r²SCAN+D4 run on tetragonal Ag2CuSO4 (#139) finished: E_form = -0.9 eV/atom
r²SCAN+U run on FeSbOF6 (Ima2) finished: E_form = -2.3 eV/atom
r²SCAN run on rhombohedral NaSnSb (#160) finished: E_form = -0.3 eV/atom
r²SCAN+D4 run on trigonal Bi2Ge2Te2Se3 (#164) finished: E_form = -0.3 eV/atom